Simulation summary

Crystal	Symmetry	Case	Method	Remark	Result
gas-phase oxidative addition of HF to Rh(CH$_2$CHCH$_2$)(CO) to form RhH(CH$_2$CHCH$_2$)F(CO)	-	-	transition-state theory with Eckart tunneling on CCSD(T)//ωB97X-D3(BJ)	the same calculation in ωB97M-V missed its lab check on rates; may be far slower at low pressure; its basis overbinds saddles with such heavy atoms, so the barrier is probably too low	log₁₀ of the rate coefficient in cm³ molecule⁻¹ s⁻¹ at 100 °C in the high-pressure limit -19.0; log₁₀ of the rate coefficient in cm³ molecule⁻¹ s⁻¹ at 200 °C in the high-pressure limit -17.8; log₁₀ of the rate coefficient in cm³ molecule⁻¹ s⁻¹ at 300 °C in the high-pressure limit -17.0; log₁₀ of the rate coefficient in cm³ molecule⁻¹ s⁻¹ at 400 °C in the high-pressure limit -16.3
first intermediate in the aqueous cleavage of the Ge-Ge bond of GeH(GeH3)(OH)-GeH3 (a cluster model of germanium) by OH⁻ with N(CH3)4⁺	-	3 further explicit waters, etchant at 1 mol/L, its parts already together, associative path; at this point: adduct	ωB97M-V/SMD//B3LYP-D4	-	Wiberg bond index of the Ge–Ge bond to the leaving group 0.95; IAO-derived charge of the germanium center 0.57 e; intrinsic atomic orbital (IAO) charge of the departing germanium 0.23 e
magnesium oxide	-	O vacancy, total magnetization (μB): 0 for q = +2, 1 for q = +1	HSE06 hybrid DFT	such values missed their lab check	FWHM at 0 K of the luminescence from electron capture by a centre of charge +2 0.69 eV; photoluminescence linewidth at 0 K for recombination of a valence-band hole with the defect in charge state +1 0.67 eV
monoclinic hafnia	-	complex formed by C substituting for O and Sn substituting for Hf, charge -1, spin 1/2, on the O site with 4 Hf at a mean 2.20 Å, about C1 symmetry, nucleus: O with 3 Hf at 2.08 to 2.26 Å and 1 Sn at 2.34 Å, 2.71 Å from the atom with the most spin	HSE06 hybrid DFT	this charge is never the stable one	smallest-magnitude principal value of the ¹⁷O hyperfine tensor -9.73 MHz; ¹⁷O A-tensor eigenvalue of intermediate magnitude -10.2 MHz; oxygen-17 hyperfine interaction tensor eigenvalue farthest from zero -22.2 MHz; core contribution to the ¹⁷O Fermi contact term 2.86 MHz
AlN(10$\bar{1}$0) fully covered with Al-NH$_2$ and N-H groups (one NH$_2$ per top Al, one H per top N)	-	Cl atom (in Cl3Ti; bonded to Ti; accepting 2 H bonds from N; one of 2 alike) of the adsorbed product of the step N-H* + TiCl4 → N-TiCl3* + HCl, areal coverage of 1.08 per square nanometer	PBEsol ΔSCF on r2SCAN+rVV10 geometries	its lab check passed, but had no case like this; the product may have lower forms	BE(Cl 2p3/2) relative to E$_{vac}$ of the surface prior to adsorption (single-line experimental calibration) 202.14 eV
vitreous ZrSiO$_4$	-	reaction Zr-O + NH3 → Zr-NH2 + H-O of one molecule with one Zr-O bond, at the saddle point of the reaction at a single typical 1.99 Å bond, target Zr 6-fold coordinated by O, leaving O 3-fold by Zr at 107° and 119° to the bond	r2SCAN+rVV10	a learned potential made the glass; other bonds change too; the attacked bond doesn't fully break	imaginary frequency (rest of the glass fixed) 847 cm⁻¹; distance of the departing oxygen atom from the attacked zirconium atom 2.21 angstrom; Zr–N distance (attacked atom to the molecule's N) 2.38 angstrom; distance d(N–H) between the molecule's N and the H being transferred 1.34 angstrom; distance between the leaving O and the transferred H 1.14 angstrom
net deposition reaction W(CO)$_6$ (g) + 4 SiH$_3$Cl (g) -> WSi$_2$ (s) + 2 SiCl$_2$ (g) + 6 CO (g) + 6 H$_2$ (g)	-	-	CCSD(T) with measured sublimation enthalpies and rev-vdW-DF2's formation energy of the solid	-	enthalpy of reaction at 298 K 4.14 eV
silicon	-	complex formed by Pt on a lattice site and Li at an interstitial site, charge 0, spin 1/2, about C1 symmetry, nucleus: Pt with 4 Si at 2.34 to 2.36 Å and 1 Li at 2.50 Å, part of the defect and with the most spin	HSE06 hybrid DFT	transition-metal guests' couplings missed their lab check; the ground state is unsure; much of the isotropic part may be the PAW potential's error; the orbital term is left out, and may be large	platinum-195 hyperfine interaction principal value of least magnitude 196 MHz; ¹⁹⁵Pt principal hyperfine coupling constant (second largest in magnitude) -408 MHz; ¹⁹⁵Pt principal hyperfine coupling constant (largest in magnitude) -790 MHz; core-polarisation contribution to the ¹⁹⁵Pt Fermi-contact hyperfine constant -163 MHz
Si monomer on Mo(211)	-	-	r2SCAN+rVV10	not checked against measurements; the slab's magnetism may be an artefact	adsorption energy relative to the free atom (negative = bound) -6.357 eV
transition state of fluorine in-diffusion at the silicon-terminated Mo$_3$Si(110) surface	-	F overlayer of areal density 10.3 nm⁻² (7 atoms per cell), most weakly held atom between its optimal sites on the surface and no more than 2.15 Å beneath it, remainder left adsorbed	rev-vdW-DF2	the saddle leads to a state with another adatom moved	F local-mode frequency, lower of two normal to the migration path, host frozen 402 cm⁻¹; frozen-host vibration frequency of the fluorine atom for the harder of its two modes transverse to the path 442 cm⁻¹
amorphous InGaZnO4	-	O atom (bonded to 2 In and 2 Zn; 3.64 Å from the defect) at an O vacancy (charge +2; the missing O was bonded to 3 In; nearest metals In at 2.1 Å, In at 2.2 Å, In at 2.4 Å, Ga at 3.2 Å and In at 3.3 Å)	r2SCAN meta-GGA	such values missed their lab check; a learned potential made the glass	NQCC C_Q for ¹⁷O -2.09 MHz; η$_Q$ 0.62
the reaction HCHO* → HCO* + H* on Ir(111) precovered with 1.9 (Cp) per nm²	-	1.61 nm² cell	harmonic transition-state theory on RPBE//rev-vdW-DF2	the layer has a lower arrangement that the search missed; any barrier to entering the layer is left out; the saddle is mainly another motion than the bond's breaking	common logarithm of the reaction probability per surface collision from the gas phase at 300 °C, layer blocking not included -4.2
amorphous Al$_2$O$_3$ surface at a coverage of 7.2 OH per nm²	-	Hf atom (bonded to 4 N, and to O of the surface) of intact adsorbed Hf(NEt2)4, areal coverage of 0.45 per square nanometer	r2SCAN ΔSCF on r2SCAN+rVV10 geometries	not checked against measurements; one small patch, and a learned potential made the glass; the surface is metastable, as it has a lower form; at best metastable, as a reacted form is lower; less sure for a transition metal in a compound	core-level Hf 4f7/2 binding-energy shift (relative to Hf bonded to 4 N in gaseous Hf(NEt2)4) -0.52 eV; initial-state part of the Hf 4f7/2 shift (relative to Hf bonded to 4 N in gaseous Hf(NEt2)4) 0.05 eV; final-state (screening) part of the Hf 4f7/2 shift (relative to Hf bonded to 4 N in gaseous Hf(NEt2)4) -0.57 eV
gaseous SiF3	-	name: silicon trifluoride	binary-encounter-Bethe (BEB) theory on G0W0 levels//ωB97X-D3(BJ)	not checked against measurements	electron-impact total ionization cross section (TICS) at 100 eV 5.80 Å²; electron-impact total ionization cross section (TICS) at 200 eV 5.26 Å²; electron-impact total ionization cross section (TICS) at 500 eV 3.46 Å²; electron-impact total ionization cross section (TICS) at 1000 eV 2.19 Å²
amorphous In-Ga-Zn oxide (In:Ga:Zn = 1:3:2)	-	Ga atom (bonded to 5 O; to 4 O without the defect; 2.67 Å from the defect) at interstitial H (charge -1; as a hydroxyl; nearest metals Ga at 2.4 Å, Ga at 2.7 Å, Ga at 2.7 Å, Zn at 2.7 Å and Zn at 2.7 Å)	r2SCAN meta-GGA	not checked against measurements; a learned potential made the glass; metals trap two of the electrons, and in HSE06 such forms are almost never as stable as charge +1; includes a lasting rearrangement of the glass; without the cell's charged background, about 0.2 eV higher per unit of positive charge; with the core hole its sign may differ	initial-state Ga 1s core-level binding energy shift relative to the Ga average in the defect-free film -0.10 eV; defect-induced initial-state shift in the Ga 1s binding energy of the same atom -0.37 eV
surface reaction SiCl$_4$* → SiCl$_3$* + Cl* on NiSi (111), Ni/Si-terminated, carrying 1.9 EtCp per nm² beforehand	-	slab area 1.54 × 10⁻¹⁴ cm² per cell	r2SCAN+rVV10//rev-vdW-DF2	the same calculation in rev-vdW-DF2 missed its lab check on clean surfaces' barriers; the clean surface's cell may differ in width	difference in gas-referenced transition-state energy between the covered and clean surfaces (covered − clean) -0.02 eV
Pca2₁ Hf$_{0.25}$Zr$_{0.75}$O$_2$ with 3.12% Mg on cation sites, compensated by vacancies on 1.56% of O sites	-	fully relaxed, one Zr$_{24}$Hf$_7$MgO$_{63}$ SQS, uniform switching through the tetragonal P4_2/nmc structure	DFT (PBEsol)	not checked against measurements	energy barrier for polarization reversal 36.2 meV per formula unit; ΔE between final and initial polarization states, E$_{final}$ − E$_{initial}$, with dopants kept on their original sites 8.7 meV per formula unit; spontaneous polarisation along c, taken as half the switched charge 50.1 μC/cm²
H (isolated adatom) on ZrO$_2$ (monoclinic, bare ($\bar{1}$11) face)	-	-	rev-vdW-DF2	not checked against measurements	adsorption energy relative to the free atom (negative = bound) -1.527 eV
1T-hafnium disulfide	P$\bar{3}$m1	Bi substituting for S	DD-RSH-CAM	-	distance between Bi and its nearest neighbor S in the +5 charge state 2.58 angstrom; Bi off-site displacement, q = +5 2.40 angstrom; distance between Bi and its nearest neighbor S in the +4 charge state 2.66 angstrom; Bi off-site displacement, q = +4 2.12 angstrom; distance between Bi and its nearest neighbor S in the +3 charge state 2.71 angstrom; Bi off-site displacement, q = +3 1.84 angstrom
bare, unpassivated (001) surface of the C54 polymorph of TiSi$_2$	-	surface Ti atom (bonded to 8 Si, and to N of the adsorbate; 0.2 Å above the adsorbate-free surface's top heavy atom; one of 2 alike) beside intact adsorbed Hf(NEtMe)4, areal coverage of 0.64 per square nanometer	r2SCAN on r2SCAN+rVV10 geometries	the thin slab distorts; the surface is metastable, as it has a lower form	Q$_{Bader}$ of Ti (ground state) 1.40 e; Bader charge of Ti with the core hole (hole charge included) 0.99 e
a shorted capacitor of tetragonal (P4mm) PbTiO3 (001) between SrO-ended SrRuO3(001) electrodes	-	17 cation planes thick, ending in TiO2, cubic perovskite SrRuO3 strained to fit the film, abrupt single-domain model, with Nb in place of all the outermost cations at its top interface, polarized away from the top interface, reached by spontaneous reversal from the opposite polarity	r2SCAN+rVV10	not checked against measurements; sensitive to the k-mesh; carriers spilled into the film in r2SCAN+rVV10, so barriers and fields reflect a pinned band edge, not the interface	out-of-plane electric field in the film (negative when opposite to the polarization) -1.9 MV/cm
amorphous Al2O3 between TaN(001) electrodes with 4.8 more O per nm²	-	Ta atom (bonded to 1 O at 2.03 Å and 4 N at 2.15 to 2.27 Å; 2.3 Å from the defect's centre; in the electrode's outer plane) at an N vacancy (in the electrode's outer plane) in a stack	PBEsol ΔSCF on r2SCAN geometries	atoms' shifts narrowly missed their lab check; one small model of the interface; the stack has a lower, rebuilt form	Ta 4f binding energy shift with respect to the same atom without the defect -0.38 eV; initial-state component of the Ta 4f CLS vs. the same atom in the defect-free cell -0.40 eV; screening part of the defect-induced Ta 4f core-level shift (same atom, with vs. without the defect) 0.02 eV
reaction Si3H8* → SiH3SiH2* + SiH3* on Si-terminated PtSi(011) (axes b < a < c) precovered with 4.4 PF3 per nm²	-	slab area 1.58 × 10⁻¹⁴ cm² per cell	rev-vdW-DF2	this method missed its lab check on clean surfaces' barriers; the layer has a lower arrangement that the search missed; the layer rearranges into a lower form than its reference; the search may have missed a lower arrangement of the layer; only an estimate, as no saddle converged	apparent activation energy relative to the gas-phase reactant -0.67 eV; difference in gas-referenced transition-state energy between the covered and clean surfaces (covered − clean) -0.78 eV
rutile germania	-	K diffusing interstitially, path: the lowest for long-range travel along one line, charge +1	DFT (PBEsol)	not checked against measurements	E$_{mig}$ 0.22 eV; migration volume ΔV$_m$ = ∂E$_m$/∂P 1.1 Å^3; dE_m/dε for in-plane biaxial strain, (001) plane (ε > 0 in tension) -18 meV/%; (∂E$_m$/∂ε)_min over orientations, uniaxial stress along [100], tension positive -27 meV/%; highest change in migration barrier per unit tensile strain over all orientations, uniaxial stress along [100] 18 meV/%